Simulation summary

DFT (PBEsol) run on SrFe2Se6 [No. 162] finished: volume = 22.5 Å³ per atom
r2SCAN meta-GGA run on FePt3Zn2 [P4/mmm] finished: volume = 14.2 Å³ per atom
rVV10 run on SbS [No. 164] finished: volume = 26.5 Å³ per atom
r2SCAN meta-GGA run on BaSb3 [No. 14], 8 GPa finished: volume = 28.8 Å³ per atom
HSE06 hybrid DFT run on Mg2HgZnS4 [No. 8], under biaxial strain of +3% in the (010) plane finished: volume = 23.5 Å³ per atom
DFT (PBEsol) run on VMo3 [No. 225], 2.5 GPa finished: volume = 14.6 Å³ per atom
DFT (PBEsol) run on Ti2Pt3 [No. 63] finished: volume = 15.2 Å³ per atom
DFT (PBEsol) run on CuGe4Se3Te2 [No. 107], 2 GPa finished: volume = 21.4 Å³ per atom
rev-vdW-DF2 run on Si2S3 [No. 148] finished: volume = 20.1 Å³ per atom
DFT (PBEsol) run on BaLuP2O8 [No. 164], under biaxial strain of -2% in the (0001) plane finished: volume = 15.2 Å³ per atom
DFT (PBEsol) run on Mg2NiCu [No. 225] finished: volume = 14.3 Å³ per atom
SOGGA run on CrV2WN4 [No. 187] finished: volume = 8.7 Å³ per atom